Computed values

We ran r2SCAN on r2SCAN+rVV10 geometries on a C atom (in C4H10AlO; bonded to H, O and 2 C) of the adsorbed product of the step O-H* + AlMe2(OiPr) → O-AlMe(OiPr)* + CH4 on (101) surface of α-cristobalite SiO₂ with a single-silanol density of 4.9 nm⁻² (0.61 nm⁻² coverage) (remark: the product may have lower forms) and found that its Bader charge on C in the ground state is 0.56 e, its q_Bader(C) with the core hole (hole charge included) is -0.55 e and its adsorbate's uptake of Bader electrons in response to core ionisation (overstates the charge transfer) is 0.08.